Within rev-vdW-DF2, FeC2N2Se2 [C2/m] (lattice fixed to that of FeC2N2S2) (remark: doubtful) is found to have a calculated smallest direct gap of 0.795 eV.
Within PBE0, AlIn2SbAs2 [I-4m2] is found to have a calculated smallest direct gap of 1.003 eV.
InAlO3 [R3c] was studied in GW (G₀W₀@PBE), where its calculated smallest direct gap equals 4.399 eV.
AlInSb2 [Pmn2_1] ((100) biaxial strain, ε = +1.5%) was studied in WC, where its calculated smallest direct gap equals 0.161 eV.
Sc4Y3N7 [R-3m] (R-3m ordering, 43% unlike pairs) was studied in TPSS (remark: doubtful: the gap is so narrow that the bands may be crossed or inverted), where its calculated smallest direct gap equals 0.739 eV.
LiSbS2 [R-3m] was studied in PBEsol, where its calculated smallest direct gap equals 0.894 eV.
Within PW91, GaScN2 [R-3m] ((10-10) biaxial strain, ε = -0.5%) is found to have a calculated smallest direct gap of 2.685 eV.
SnBrI [P3m1] was studied in PBE0@PBE, where its calculated smallest direct gap equals 3.234 eV.
An atomically thin sheet of gallium selenide (biaxially strained in plane by +1%) was studied in revPBE, where its calculated smallest direct gap equals 2.099 eV.
Within GW (G₀W₀@PBE), B1 cesium fluoride is found to have a calculated smallest direct gap of 8.614 eV.
GaKSe2 [I-42d] was studied in HSE06@PBE, where its calculated smallest direct gap equals 2.622 eV.
Within PBE0@PBE, Pb6OTe5 [C2/m] is found to have a calculated smallest direct gap of 1.545 eV.